Calculations on RuCuAl2 (Cmmm) with DFT (PBEsol) yield a density of electronic states g(E) within roughly 0.2 eV on either side of the Fermi level of 0.366 states/eV per atom, a VRH shear modulus G of 88.89 GPa, a Hill-averaged Young's modulus of 228.0 GPa, a ν (Hill average) of 0.282, a polycrystalline P-wave velocity of 6.480 km s⁻¹ and a transverse wave speed c$_{T}$ in a polycrystalline solid of 3.568 km s⁻¹.